DFT results

| Crystal | Case | Theory | Remark | Eb (>0 bound) vs. interstitial H at 1.8 Å in a-Si3N4, EF = E_VBM(GaN) [eV] |
|---|---|---|---|---|
| an N dangling bond (backed by two Si) with added H near the interface of Si3N4 on the polar faces of GaN | 2.7 Å into the amorphous Si3N4 from interface 1, the Ga face, (0001), of GaN against Si3N4 | r2SCAN meta-GGA | one site in one model; the carrier is trapped on other atoms nearby; a lower structure may be missing; a form with H as a separate proton is probably lower; not checked against measurements | -0.45 |